Simulation summary

crystal & symmetry & case & functional & remark & result & observed \\
\hline
Pb2STe & P4/mmm & - & GGA-PBEsol & - & cell volume per atom 29.9 Å³/atom & - \\
CuAu-I ordered InGaAs2 & P-4m2 & +1.6% biaxial strain in the (001) plane, other dimensions held & GGA-PBEsol & without LO-TO splitting & maximum zone-center phonon frequency (no LO-TO splitting) 230 cm^-1 & - \\
bcc Nb & - & +1.5% biaxial strain in the (001) plane & GGA-PBEsol & - & theoretical density 8.715 g/cm³; average distance from each atom to its closest neighbor 2.844 Å; smallest first-neighbour distance of niobium 2.844 Å; longest Nb–X distance (X = first-shell neighbor) 2.844 Å; lattice strain Δd/d_0 of the (001) planes -1.721 % & unstrained Nb (bc cubic, Im-3m): density = 8.57 g/cm³ (293 K) \\
GeZr₂O₆ & Immm & - & revPBE & doubtful & hole effective mass m_h* harmonically averaged over directions 1.077 mₑ & - \\
Ba2TiSnO6 & Fm-3m & - & mBJ & - & electron band mass 0.49 mₑ & - \\
Mg₂ZnO₃ & Immm & - & GGA-PBE & - & cell volume per atom 9.8 Å³/atom & - \\
Hg₂Cd₂O₃Te & P4/mmm & - & GGA-PBEsol & doubtful & unit-cell edge length c 9.836 Å & - \\
YGa₂Al₃N₆ & Cm & - & PET-MAD-S 1.6 (machine-learned potential) & - & Hill-averaged shear modulus G_H 84.18 GPa; E_VRH 218.3 GPa; isotropic Poisson ratio (VRH) 0.297; polycrystalline longitudinal sound velocity 7.966 km/s; transverse sound velocity v_t of the polycrystalline aggregate 4.282 km/s; Debye characteristic temperature from elastic data 624.2 K & - \\